DFT results

Co2Ag3Al3 (Cm) | DFT-r2SCAN | electronic density of states near the Fermi level (within about 0.2 eV) 0.324 states/eV per atom | spin polarization P close to the Fermi level -25.53 % | largest single-site spin moment (m_max) 1.790 μ_B
YAu4 (C2/m), cadmium incorporated on the gold sublattice (Cd_Au), 1 in 24 | r2SCAN+SOC | electronic density of states near the Fermi level (within about 0.4 eV) 0.245 states/eV per atom